Simulation summary

compound; symmetry; measured; method; refractive index n at 589 nm with electron-hole interaction
YOF; P4/nmm; YOF (orthorhombic): refractive index = 1.76 (at 589 nm); HSE06+BSE; 1.929